Simulation summary

scalar-relativistic r2SCAN gives a pair of neutral O and Ni atoms in vacuum (lowest state found, positive when the dipole vector (− to +) points toward Ni) a μ(R = 0.9 Å) of -2.11 D, a μ(R = 1 Å) of -1.00 D, a μ(R = 1.1 Å) of 0.17 D, a μ(R = 1.2 Å) of 1.26 D, a μ(R = 1.3 Å) of 2.21 D and a μ(R = 1.4 Å) of 3.01 D. PBE0-D3(BJ) predicts that gaseous SiI2 has a magnitude of the electric dipole moment, μ of 0.64 D, an orbital energy of the HOMO, ε_HOMO of -7.15 eV, a computed ε_LUMO − ε_HOMO of 3.88 eV, a vibrational energy at 0 K of 4.7 kJ/mol and a molar entropy in the standard state at 298 K of 320 J/(mol K). ωB97M-V without VV10//ωB97X-D3(BJ) predicts that gaseous ZrCpH3 (name: (cyclopentadienyl)trihydridozirconium) has a μ_tot of 1.98 D. ωB97M-V without VV10//ωB97X-D3(BJ) gives gaseous MoF2(OH) (name: difluoro(hydroxo)molybdenum) a μ_tot of 2.02 D. scalar-relativistic r2SCAN gives a pair of neutral Ge and Mo atoms in vacuum (lowest state found, positive when the dipole vector (− to +) points toward Mo) a μ(R = 1.3 Å) of -0.98 D, a μ(R = 1.4 Å) of -0.46 D, a μ(R = 1.5 Å) of 0.01 D, a μ(R = 1.6 Å) of 0.41 D, a μ(R = 1.8 Å) of 1.10 D and a μ(R = 2 Å) of 1.64 D. ωB97M-V without VV10//ωB97X-D3(BJ) predicts that gaseous CHF2CH2 (name: 2,2-difluoroethyl radical) has a μ_tot of 2.22 D. ωB97M-V without VV10//ωB97X-D3(BJ) predicts that gaseous SiCl2 (name: silicon dichloride) has a μ_tot of 1.05 D and an α_iso (static, electronic) of 8.63 Å3. scalar-relativistic r2SCAN gives a pair of neutral He and Al atoms in vacuum (lowest state found, positive when the dipole vector (− to +) points toward Al) a μ(R = 0.6 Å) of -1.95 D, a μ(R = 0.7 Å) of -2.13 D, a μ(R = 0.8 Å) of -2.31 D, a μ(R = 0.9 Å) of -2.44 D, a μ(R = 1 Å) of -2.52 D and a μ(R = 1.1 Å) of -2.52 D. scalar-relativistic r2SCAN gives a pair of neutral Cl and Rh atoms in vacuum (lowest state found, positive when the dipole vector (− to +) points toward Rh) a μ(R = 1.2 Å) of 0.86 D, a μ(R = 1.3 Å) of 1.13 D, a μ(R = 1.4 Å) of 1.25 D, a μ(R = 1.5 Å) of 1.38 D, a μ(R = 1.6 Å) of 1.58 D and a μ(R = 1.8 Å) of 2.25 D. ωB97M-V without VV10//ωB97X-D3(BJ) predicts that gaseous Zr(OiPr) (name: isopropoxozirconium) has a μ_tot of 1.49 D. ωB97M-V without VV10//ωB97X-D3(BJ) gives gaseous Ga(allyl)Me2 (name: (allyl)dimethylgallium) a μ_tot of 0.44 D. ωB97M-V without VV10//ωB97X-D3(BJ) gives gaseous Y(MeCp)3 (name: tris(methylcyclopentadienyl)yttrium) a μ_tot of 0.75 D.